1. gas-phase dissociation InH3(OMe2) → InH3 + Me2O: B2GP-PLYP-D3(BJ)//ωB97X-D3(BJ) (remark: not checked against measurements) bond strength (BDE, 0 K) 0.61 eV
2. ReO₂(OH) → ReO₂ + OH (gas phase): ωB97M-V//ωB97X-D3(BJ) (remark: not checked against measurements) bond strength (BDE, 0 K) 5.25 eV
3. unimolecular decomposition of TeHBr(g) to TeBr(g) and H(g): ωB97M-V//ωB97X-D3(BJ) (remark: not checked against measurements) bond strength (BDE, 0 K) 2.52 eV
4. the gas-phase dissociation C2F5COF → CF2CFO + CF3, parent molecule: pentafluoropropionyl fluoride: r²SCAN-D4//ωB97X-D3(BJ) (remark: not checked against measurements) bond strength (BDE, 0 K) 3.16 eV
5. the gas-phase dissociation Si(O)HMe → Si(O)H + CH3: CCSD(T)//ωB97X-D3(BJ) (remark: not checked against measurements) bond strength (BDE, 0 K) 3.58 eV
6. gas-phase dissociation Sn(tBu) → Sn + tBu: PBE0-D3(BJ)//ωB97X-D3(BJ) (remark: not checked against measurements; an atom's spin-orbit lowering may be too small) bond strength (BDE, 0 K) 1.68 eV
7. unimolecular decomposition of WOCl₃(g) to WOCl₂(g) and Cl(g): B2GP-PLYP-D3(BJ)//ωB97X-D3(BJ) (remark: not checked against measurements; a ground state's spin is unsure) bond strength (BDE, 0 K) 3.88 eV
8. unimolecular decomposition of BiI₃(g) to BiI₂(g) and I(g): CCSD(T)//ωB97X-D3(BJ) (remark: not checked against measurements) bond strength (BDE, 0 K) 1.82 eV